Calculated properties

Calculations on ErIn2Ga4 (space group Cmmm) with DFT (r2SCAN) (remark: 4f moments left out) yield a total magnetic moment per atom of 0.00 μB/atom.
Calculations on NiCo$_{3}$Ac$_{3}$BaC$_{8}$ (space group P4$_{1}$, #76) with r²SCAN+rVV10 yield a total magnetic moment per atom of 0.00 μB/atom.
With DFT (r2SCAN), we obtain for Al$_{7}$B$_{18}$ (space group R$\bar{3}$m, #166) a total magnetic moment per atom of 0.00 μB/atom.
With hybrid DFT (HSE06), we obtain for HfCeO$_{4}$ (space group P2/c, #13) a total magnetic moment per atom of 0.00 μB/atom.
Calculations on ordered Ge$_{1.5}$Si$_{0.5}$Te$_{3}$ (space group P1, #1) with r²SCAN+rVV10 yield a total magnetic moment per atom of 0.00 μB/atom.
With r²SCAN0, we obtain for barium orthosilicate (space group P2$_{1}$3, #198) a total magnetic moment per atom of 0.00 μB/atom.
With r²SCAN+rVV10, we obtain for CaAl$_{3}$NO$_{2}$F$_{12}$ (space group Cmcm, #63) a total magnetic moment per atom of 0.00 μB/atom.
With DFT (r2SCAN), we obtain for CoTc$_{6}$Mo (space group P$\bar{6}$m2, #187) a total magnetic moment per atom of 0.00 μB/atom.
With DFT (r2SCAN), we obtain for Bi$_{5}$MgHo$_{3}$ (space group P6$_{3}$/mcm, #193) (remark: 4f moments left out) a total magnetic moment per atom of 0.00 μB/atom.
Calculations on Cs3NiO3 (space group Pbca) with r²SCAN+U (remark: the magnetic order is undecided) yield a total magnetic moment per atom of 0.00 μB/atom.
With DFT (r2SCAN), we obtain for PtOsZr$_{2}$Sb$_{2}$ (space group P2$_{1}$/m, #11) a total magnetic moment per atom of 0.00 μB/atom.
With DFT (r2SCAN), we obtain for TaZnO$_{3}$ (space group P$\bar{1}$, #2) a total magnetic moment per atom of 0.00 μB/atom.
Calculations on HgAg$_{3}$Pd$_{4}$ (space group Pmmm, #47) with DFT (r2SCAN) yield a total magnetic moment per atom of 0.00 μB/atom.
With r²SCAN+rVV10, we obtain for Bi$_{5}$AgTe$_{2}$ (space group R3m, #160) a total magnetic moment per atom of 0.00 μB/atom.
With r²SCAN+U, we obtain for beryllium molybdate (space group I$\bar{4}$, #82) a total magnetic moment per atom of 0.00 μB/atom.
Calculations on Sn$_{2}$PbTeSe$_{2}$ (space group Pnma, #62) with r²SCAN+rVV10 yield a total magnetic moment per atom of 0.00 μB/atom.
Calculations on ordered W$_{0.875}$Mo$_{0.125}$Se$_{2}$ (space group P$\bar{6}$m2, #187) with r²SCAN+rVV10 yield a total magnetic moment per atom of 0.00 μB/atom.
With vdW-DF-cx, we obtain for Zn$_{2}$Ca$_{4}$Te$_{3}$ (space group P$\bar{3}$m1, #164) a total magnetic moment per atom of 0.00 μB/atom.
Calculations on WTaZnN$_{3}$ (space group R3m, #160) with r²SCAN+rVV10 yield a total magnetic moment per atom of 0.00 μB/atom.
With r²SCANh, we obtain for MgZnO2 (space group P3m1) a total magnetic moment per atom of 0.00 μB/atom.
With DFT (r2SCAN), we obtain for YGaAlN3 (space group Cc) a total magnetic moment per atom of 0.00 μB/atom.
With r²SCAN+U, we obtain for MoCu$_{2}$O$_{4}$ (space group Ibam, #72) a total magnetic moment per atom of 0.00 μB/atom.
Calculations on lithium hydrosulfide (space group P4/nmm, #129) with vdW-DF-cx yield a total magnetic moment per atom of 0.00 μB/atom.
With DFT (r2SCAN), we obtain for Pt$_{2}$B (space group P4$_{2}$/mnm, #136) a total magnetic moment per atom of 0.00 μB/atom.